Computed values

We ran DD-PBE0 on HSE06 geometries on Sc_Hf-W_Hf in m-HfO2 (charge +2, spin 1/2, about C1 symmetry, nucleus: Hf with 7 O at 2.03 to 2.20 Å, 2.14 Å from the atom with the most spin) and found that its net spin on the atom (in its Voronoi cell) is -0.014 electrons.